Calculated properties

monoclinic NaBi3O4I2 [Cm] / HSE06 hybrid DFT / volume 22 Å³/atom
hexagonal DyIr3Be2 [P6/mmm] / r2SCAN meta-GGA / density 14.63 g/cm³ / states at Fermi level 0.548 per eV per atom
Tl4WMoO8 [P1] / r2SCAN+rVV10 / volume 19 Å³/atom
Ni4PtGaAs [P4/mmm] / PBEsol with the coupling to phonons / Sommerfeld coefficient γ 2.55 mJ/(mol K²)
cubic perovskite CsMgCl3 [Pm-3m] / r2SCAN+rVV10 / formation energy -2.3 eV/atom
cubic PrPdBi [F-43m] / r2SCAN+rVV10 / density 9.54 g/cm³ / energy above competing phases -107 meV/atom
orthorhombic ZnTe2O5 [Pbcn] / r2SCAN meta-GGA / density 5.68 g/cm³ / energy above competing phases 25 meV/atom / cohesive energy 3.74 eV/atom
rhombohedral CaAlSnN3 [R3m] / r2SCAN meta-GGA / electronic permittivity by r2SCAN 5.89
monoclinic Rb2TeSe4 [C2/m] / r2SCAN, of the electrons alone, at long wavelengths / birefringence 0.561 / refractive index 2.670
trigonal Si3AsP2Cl3 [P31m] / r2SCAN+rVV10 / volume 23 Å³/atom
YCu2Si2 [I4/mmm] / r2SCAN+rVV10 / density 5.85 g/cm³ / energy above competing phases -105 meV/atom / cohesive energy 5.09 eV/atom / states at Fermi level 0.23 per eV per atom
trigonal BiHfSbO6 [P312] / DD-r2SCANH with spin-orbit coupling / computed band gap 3.7 eV
CaPd2B2C [I4/mmm] / GGA-PBEsol / density 6.32 g/cm³ / states at Fermi level 0.20 per eV per atom
cubic NpB6 [Pm-3m] / r2SCAN meta-GGA / formation energy -0.5 eV/atom
orthorhombic PdSiS [Pca21] / r2SCAN meta-GGA / density 5.61 g/cm³ / energy above competing phases 154 meV/atom / cohesive energy 4.47 eV/atom
orthorhombic Cs2GeO3 [Cmcm] / r2SCAN+rVV10 / lowest optical vibration at Γ 60 cm⁻¹ / highest vibration at Γ, with the longitudinal shift 850 cm⁻¹